DFT results

amorphous gallium zinc oxide with an atomic Ga:Zn ratio of 2:1, O atom (bonded to 1 Ga and 2 Zn; 2.84 Å from the defect) at an O vacancy (charge +2; the missing O was bonded to 2 Ga and 1 Zn; nearest metals Zn at 2.2 Å, Ga at 2.9 Å, Ga at 3.4 Å, Ga at 3.4 Å and Zn at 3.4 Å)
functional: LAK on r2SCAN geometries
remark: such values missed their lab check; a learned potential made the glass; includes a lasting rearrangement of the glass
¹⁷O quadrupole coupling constant (C_Q): 4.07 MHz

16-formula-unit rock-salt MgO supercell with 2 Al_Mg and 1 V_Mg, lowest-energy configuration found, relaxed to zero stress, space group I4/mmm
functional: PBEsol
remark: not checked against measurements
min. optical phonon freq. at Γ (31 atoms/cell, no NAC): 134 1/cm
maximum zone-center optical frequency ω$_{max}$ for the 31-atom cell excluding LO-TO splitting: 673 1/cm

bixbyite In$_2$O$_3$, $\mathrm{F_{O}}$–$\mathrm{C_{O}}$ pair, charge state -1, C1 symmetry
functional: HSE06 at r2SCAN's lattice
mean C–In distance (defect C to 4 In neighbours): 2.128 Å
mean F–In distance (defect F to 2 In neighbours): 2.210 Å

Mo(110)/amorphous Al$_2$O$_3$/Mo(110) with an excess of 6.2 O atoms nm⁻², O atom (bonded to 3 Al at 1.74 to 1.93 Å; 2.8 Å from the defect's centre; 3.1 Å into the amorphous Al2O3 from the electrode's outer plane) at H on O's site (1.0 Å outside the electrode's outer plane) in a stack
functional: r2SCAN ΔSCF
remark: atoms' shifts narrowly missed their lab check; one small model of the interface; the stack has a lower, rebuilt form; the shift's zero is unsure by a few tenths of an eV
O 1s core-level shift relative to the mean binding energy 3 to 5.5 Å from the metal in defect-free amorphous Al$_2$O$_3$: -0.56 eV